Calculated properties

Task: estimate the DD-PBE0 on HSE06 geometries result for a complex of a substitutional As impurity at the N site and a substitutional Mn impurity at the Ga site in GaN (charge 0, spin 2, about C3v symmetry, nucleus: Ga with 3 N at 1.93 to 1.94 Å and 1 As at 2.30 Å, 3.86 Å from the atom with the most spin, mean of 3 alike).
Answer: ⁶⁹Ga quadrupole coupling constant 8.46 MHz and atomic spin population (Voronoi partitioning) 0.003 electrons